{"formula": "rock-salt rubidium fluoride", "sg": "Fm-3m", "case": "Cs_{Rb}, 1 out of 16", "xc": "PBE", "energy of substitution [eV]": 0.10}
{"formula": "CdHgSeTe", "sg": "P3m1", "case": "(11-20) surface plane, 4.5 Å thick layer", "xc": "PBE", "calculated minimum vertical band gap [eV]": 1.808}
{"formula": "LaSbTe", "sg": "P4/nmm", "xc": "PBE", "remark": "doubtful", "density of electronic states g(E) within roughly 0.2 eV on either side of the Fermi level [states/eV per atom]": 0.211}
{"formula": "rock-salt cesium chloride", "sg": "Fm-3m", "case": "(001) surface plane, 6.9 Å thick layer", "xc": "PBEsol+D3(BJ)", "E_vac − E_CBM [eV]": 1.01}
{"formula": "Ge3Si3P4As2", "sg": "Cm", "case": "2D slab, 1L", "xc": "LDA", "remark": "doubtful", "valence band maximum below the vacuum level [eV]": 5.67}
{"formula": "Pt2AuAg", "sg": "C2/m", "xc": "WC", "calculated band gap Eg [eV]": 0.00}
{"formula": "Ga3SbS4", "sg": "I4/mmm", "case": "(100) surface plane, 13.7 Å thick layer", "xc": "LDA", "calculated band gap Eg [eV]": 0.00}
{"formula": "CdZn3S2Te2", "sg": "Cmm2", "xc": "PBE", "ΔHf [eV/atom]": -0.56}
{"formula": "HfZrVTe6", "sg": "Cm", "case": "sheet, 1 layer", "xc": "r2SCAN", "density of electronic states g(E) within roughly 0.2 eV on either side of the Fermi level [states/eV per atom]": 0.343, "DOS spin polarization near EF [%]": 49.00, "maximum local spin moment [μ_B]": 1.834}
{"formula": "orthorhombic magnesium silicon nitride", "case": "C_{N} (site 1 of 2), 1 out of 16", "xc": "LDA", "remark": "doubtful: it includes the strain energy of another functional's geometry", "energy of substitution [eV]": 5.29}
{"formula": "HfO2", "sg": "P42/nmc", "case": "(100) surface, 7.2 Å film", "xc": "PW91", "remark": "doubtful: it includes the strain energy of another functional's geometry", "surface formation energy [J m-2]": 1.05}
{"formula": "1T-TiSe2", "sg": "P-3m1", "case": "sheet, 3 layers", "xc": "LDA", "energy of cleavage [J m-2]": 0.32}
{"formula": "CsCuO", "sg": "Cmcm", "case": "F substituting for O, 8.33% F", "xc": "PBE", "calculated width of the largest electronic gap close to EF [eV]": 0.713, "calculated E_gap (HOMO-LUMO) [eV]": 0.000}
{"formula": "Si6CN7", "sg": "P-3", "case": "large pair separation", "xc": "r2SCAN+D3(BJ)", "maximum local spin moment [μ_B]": 0.392}
{"formula": "Ga2TeSe", "sg": "R3m", "case": "2D slab, number of layers: 2", "xc": "PBE+D3(BJ)", "electron effective mass m* [m_0]": 0.14}
{"formula": "Ga2AlN3", "sg": "P3m1", "case": "neutral V_{Al}, simulation box of 24 atoms", "xc": "LDA", "remark": "doubtful: the moment doesn't fit the electron count, so bands are partly filled on this k-mesh", "total spin moment per cell [μ_B]": 1.876, "maximum local spin moment [μ_B]": 0.240}
{"formula": "CdHgBeZnS4", "sg": "Cm", "xc": "PBE", "ΔHf [eV/atom]": -0.59}
{"formula": "Sb4SSe3Te2", "sg": "P1", "case": "neutral V_{Se} (site 3 of 3), simulation box of 30 atoms", "xc": "PBE0@PBE", "calculated width of the largest electronic gap close to EF [eV]": 1.447, "calculated E_gap (HOMO-LUMO) [eV]": 1.447}
{"formula": "Hg3ZnSe2Te2", "sg": "Cm", "case": "(010) surface, 6.6 Å film", "xc": "WC", "E_vac − E_CBM [eV]": 3.82}
{"formula": "rhombohedral bismuth iodide", "xc": "r2SCAN+D3(BJ)", "harmonic average of the effective mass of holes over crystal directions [m_0]": 1.277}
{"formula": "ZrNbO4", "sg": "P-4m2", "case": "neutral V_{Zr}, 24-atom supercell, elemental reference states", "xc": "MACE-MPA-0 (machine-learned potential)", "formation enthalpy [eV]": 4.88}
{"formula": "Sc2InAl2N5", "sg": "C2/m", "case": "(110) surface plane, 11.7 Å thick layer", "xc": "PBE", "surface formation energy [J m-2]": 1.89}
{"formula": "GaAl3PAs3", "sg": "Cm", "case": "(010) surface plane, 10.0 Å thick layer", "xc": "r2SCAN", "calculated minimum vertical band gap [eV]": 1.494}
{"formula": "CSi3", "sg": "P3m1", "case": "(11-20) surface, 11.8 Å film", "xc": "r2SCAN", "density of electronic states g(E) within roughly 0.2 eV on either side of the Fermi level [states/eV per atom]": 0.145}